{"compound": "amorphous Si3N4 with 4.3 NH2 and 4.3 NH per nm²", "system": "tetraisopropoxohafnium adsorbed on a full inhibitor layer of acetic acid (bound by AcOH + NH2* → C2H3O2* + NH3; 4.3 per nm²), less one molecule per cell,, 1.16 nm² cell", "method": "r2SCAN+rVV10", "remark": "not checked against measurements; crowded by its periodic images; one patch of a glass that a learned potential made; the slab has a lower form", "molecular adsorption energy (negative if bound) [eV]": -1.40}
{"compound": "amorphous Al₂O₃ surface with an OH density of 7.2 nm⁻²", "system": "(cyclopentadienyl)indium adsorbed, in-plane cell area 1.11 nm²", "method": "rev-vdW-DF2//r2SCAN+rVV10", "remark": "not checked against measurements; one patch of a glass that a learned potential made; the adsorbed molecule has a nearly broken bond; the slab has a lower form", "molecular adsorption energy (negative if bound) [eV]": -0.87}
{"compound": "Cu2O(100) with 5.6 bridging OH per nm² (a model of copper's native oxide)", "system": "WCl5 adsorbed, 1.43 nm² cell", "method": "r2SCAN+rVV10", "remark": "not checked against measurements; a lower, reacted state exists; an electron probably moves on adsorption; includes a rearrangement of the surface", "molecular adsorption energy (negative if bound) [eV]": -2.32}
{"compound": "amorphous SiO₂ surface with an OH density of 4.1 nm⁻²", "system": "MoCl5 adsorbed on a full inhibitor layer of 1,2,4-triazole (bound by triazole + OH* → C2H2N3* + H2O; 3.4 per nm²), in-plane cell area 1.45 nm²", "method": "rev-vdW-DF2//r2SCAN+rVV10", "remark": "not checked against measurements; one patch of a glass that a learned potential made; the slab has a lower form", "molecular adsorption energy (negative if bound) [eV]": -1.34}
{"compound": "clean W(110) surface", "system": "MoCl5 adsorbed on a full inhibitor layer of methanethiol (bound by MeSH → CH3S* + ½ H2; 8.1 per nm²), in-plane cell area 1.48 nm²", "method": "optB88-vdW//r2SCAN+rVV10", "remark": "not checked against measurements; the adsorbed precursor is ionized, so this holds only at about one per cell", "molecular adsorption energy (negative if bound) [eV]": -2.09}
{"compound": "w-CoO(0001) with a bridging OH density of 5.7 × 10¹⁴ cm⁻² (Co native oxide model)", "system": "3-hexyne adsorbed, in-plane cell area 1.40 nm²", "method": "r2SCAN+rVV10", "remark": "not checked against measurements", "molecular adsorption energy (negative if bound) [eV]": -0.75}
{"compound": "Si(100)-(2×1) with two H per dimer, one on each dimer atom", "system": "trimethoxy(propyl)silane adsorbed, in-plane cell area 1.18 nm²", "method": "ωB97M-V//r2SCAN+rVV10", "remark": "not checked against measurements", "molecular adsorption energy (negative if bound) [eV]": -0.60}
{"compound": "disordered RuO₂/Ru(0001) with 3.8 OH nm⁻², a stand-in for ruthenium's native oxide", "system": "HfCl4 adsorbed on a full inhibitor layer of aniline (bound by aniline + OH* → C6H6N* + H2O; 3.8 per nm²), less one molecule per cell,, in-plane cell area 1.57 nm²", "method": "optB88-vdW//r2SCAN+rVV10", "remark": "not checked against measurements; its electronic state is in doubt; one patch of a glass that a learned potential made", "molecular adsorption energy (negative if bound) [eV]": -1.53}
{"compound": "clean Ru(0001) surface", "system": "bis(cyclopentadienyl)ruthenium adsorbed on a full inhibitor layer of pyridine (bound by pyridine → pyridine*; 2.5 per nm²), in-plane cell area 1.57 nm²", "method": "r2SCAN+rVV10", "remark": "not checked against measurements", "molecular adsorption energy (negative if bound) [eV]": -0.81}
{"compound": "amorphous HfO₂ surface with an OH density of 6.7 nm⁻²", "system": "bis(cyclopentadienyl)dimethylhafnium adsorbed on a full inhibitor layer of trimethoxy(propyl)silane (bound by Si(nPr)(OMe)3 + H* → SiC5H13O2* + CH4O; 2.5 per nm²), less one molecule per cell,, in-plane cell area 1.19 nm²", "method": "ωB97M-V//r2SCAN+rVV10", "remark": "not checked against measurements; one patch of a glass that a learned potential made", "molecular adsorption energy (negative if bound) [eV]": -1.19}
{"compound": "amorphous WO₃ surface bearing 4.1 OH groups per square nanometer, a model of the native oxide on W metal", "system": "HfI4 adsorbed, in-plane cell area 1.46 nm²", "method": "HSE06-D3(BJ)//r2SCAN+rVV10", "remark": "not checked against measurements; one patch of a glass that a learned potential made", "molecular adsorption energy (negative if bound) [eV]": -1.66}
{"compound": "amorphous TiO₂ surface with an OH density of 4.1 nm⁻²", "system": "MoCl5 adsorbed on a full inhibitor layer of aniline (bound by aniline + OH* → C6H6N* + H2O; 2.7 per nm²), in-plane cell area 1.46 nm²", "method": "optB88-vdW//r2SCAN+rVV10", "remark": "not checked against measurements; includes a rearrangement of the surface; its electronic state is in doubt; one patch of a glass that a learned potential made", "molecular adsorption energy (negative if bound) [eV]": -1.55}
{"compound": "bare TiN(100)", "system": "MoO2Br2 adsorbed on a full inhibitor layer of butanethiol (bound by BuSH → C4H9S* + ½ H2; 5.6 per nm²), less one molecule per cell,, 1.78 nm² cell", "method": "rev-vdW-DF2//r2SCAN+rVV10", "remark": "not checked against measurements; it binds more strongly between the inhibitors; its electronic state is in doubt; the reference layer relaxed to a lower form", "molecular adsorption energy (negative if bound) [eV]": -0.40}
{"compound": "clean Mo(110) surface", "system": "bis(tert-butylimido)bis(dimethylamido)molybdenum adsorbed, in-plane cell area 1.54 nm²", "method": "rev-vdW-DF2//r2SCAN+rVV10", "remark": "this method missed its lab check on desorption", "molecular adsorption energy (negative if bound) [eV]": -4.66}
{"compound": "amorphous Ta₂O₅ slab with a surface OH density of 4.7 nm⁻² after a single ligand exchange between Ru(EtCp)2 and O-H* giving O-Ru(EtCp)* and HEtCp", "system": "H2 adsorbed, in-plane cell area 1.27 nm²", "method": "HSE06-D3(BJ)//r2SCAN+rVV10", "remark": "not checked against measurements; one patch of a glass that a learned potential made; the adsorbed molecule has a nearly broken bond; the slab has a lower form", "molecular adsorption energy (negative if bound) [eV]": -0.52}
{"compound": "clean C54-TiSi₂(001)", "system": "MoO2Cl2 adsorbed on a full inhibitor layer of butanal (bound by butanal → C4H7O* + H*; 3.8 per nm²), in-plane cell area 1.57 nm²", "method": "optB88-vdW//r2SCAN+rVV10", "remark": "not checked against measurements; includes a rearrangement of the surface; other bonds change too; the reference layer relaxed to a lower form; the slab has a lower form", "molecular adsorption energy (negative if bound) [eV]": -1.98}
{"compound": "clean Cu(111) surface", "system": "tricarbonyl(2,3-dimethylbutadiene)ruthenium adsorbed on a full inhibitor layer of 3-hexyne (bound by hexyne → C6H9* + ½ H2; 2.7 per nm²), less one molecule per cell,, in-plane cell area 1.48 nm²", "method": "optB88-vdW//r2SCAN+rVV10", "remark": "not checked against measurements", "molecular adsorption energy (negative if bound) [eV]": -1.02}